DFT results

With HSE06, we obtain for NiPt2Ti3Si3 (No. 156) an electron effective mass m* of 1.48 m₀.
With PBEsol, we obtain for LuPO4 (No. 125) a crystallographic density D_x of 7.211 g/cm^3, a mean NN distance of 1.691 Å, a length of lattice vector a of 5.334 Å, a length of lattice vector c of 4.370 Å and a mean distance d_avg of the 4 nearest atoms from the P site of 1.563 Å. In the lab, LuPO4 (I41/amd) shows a density of 6.5 g/cm³ (single crystal, Ce-activated).